Calculated properties

KLaO₄RbY in P2/m
functional: r²SCAN
ΔEf: -2.90 eV/atom

NaO₄PPt in I4/mcm
functional: r²SCAN
static k value: 6.8

CsInTe₂ in I4̄m2
functional: evGW0@r2SCAN
calculated minimum direct energy gap: 2.009 eV

AlCo₂Ni in P4/mmm, at 6 GPa
functional: WC
magnetic moment: 0.69 μB/atom

griceite (FLi), +0.8% biaxial strain in the (110) plane
functional: HSE
calculated minimum direct energy gap: 11.34 eV
expt.: unstrained FLi (Fm-3m): band gap = 14.4 eV

CdHgS₂ in R3m
functional: GGA-PBEsol
lowest optical-branch frequency at the BZ center (negative for an imaginary mode): 22.82 cm-1

LaAgAlSi2 in I4mm
functional: rVV10
ΔEf: -0.29 eV/atom

Ag₃Te in Pm3̄m
functional: HSE
density of states N(E) averaged over approximately EF ± 0.2 eV: 0.155 states/eV per atom
average electron speed at the Fermi level: 12.75 10⁵ m/s

CdHg2ZnS4 in P3m1, on the lattice of MgHg2ZnS4
functional: HSE
calculated energy gap: 1.27 eV

AlP3 in R-3m
functional: optPBE-vdW
lowest optical-branch frequency at the BZ center (negative for an imaginary mode): 145.6 cm-1

Ag₂PdPt₅ in Immm
functional: r²SCAN
density of states N(E) averaged over approximately EF ± 0.2 eV: 0.862 states/eV per atom

INaO₃ in P6₃
functional: HISS
calculated minimum direct energy gap: 6.314 eV

Ga₃IrRh₂Sc₃ in P6̄2m
functional: LDA
remark: doubtful
density of states N(E) averaged over approximately EF ± 0.2 eV: 0.652 states/eV per atom

CaCdN₄Si₂ in I4̄, on the lattice of CaZnSi2N4
functional: GGA-PBEsol
lowest optical-branch frequency at the BZ center (negative for an imaginary mode): 155.1 cm-1
ε∞ (isotropic average): 5.406
orientationally averaged refractive index in the long-wavelength limit: 2.325

Pb₂S₅SnZn₂ in R3m
functional: GGA-PBEsol
remark: without LO-TO splitting
highest Γ-point phonon frequency: 261 cm-1

Cl₂CuK in I4̄2d, +0.75% biaxial strain in the (001) plane
functional: MS1
mean atomic volume: 24.8 Å3/atom

GaOSc₃ in Pm3̄m
functional: PET-OMAD-S (machine-learned potential)
bulk modulus K: 107 GPa

Ga₂La₂O₂SSe₃ in Pmc2₁
functional: HSE
calculated energy gap: 2.72 eV

NOP in P3₂
functional: HSE06+BSE
electron–hole binding energy of the lowest direct excitonic state: 1.453 eV
lowest dipole-allowed exciton energy: 6.010 eV
n at 589 nm including e–h interaction: 1.862

Al₂Mo₃Nb₃ in Pmm2
functional: r2SCAN+D3(BJ)+SOC
density of states N(E) averaged over approximately EF ± 0.2 eV: 0.877 states/eV per atom

HgMg₃Se₄ in P4̄3m, +0.8% biaxial strain in the (111) plane
functional: PET-MAD-S 1.6 (machine-learned potential)
mean atomic volume: 27.4 Å3/atom

cubic MgO₂
functional: r2SCAN+D3(BJ)
lowest optical-branch frequency at the BZ center (negative for an imaginary mode): 227.5 cm-1
ε∞ (isotropic average): 2.851
orientationally averaged refractive index in the long-wavelength limit: 1.688
linear birefringence (e-ray index minus o-ray index): 0.000

RhSc₂Sn in P4/mmm
functional: r²SCAN
in-plane ρλ product: 15.92 10⁻¹⁶ Ω m²
(ρλ)_c: 15.04 10⁻¹⁶ Ω m²

Cd₄MgSe₅ in R3m, -2.4% biaxial strain in the (0001) plane
functional: PET-OMAD-S (machine-learned potential)
remark: without LO-TO splitting
highest Γ-point phonon frequency: 302 cm-1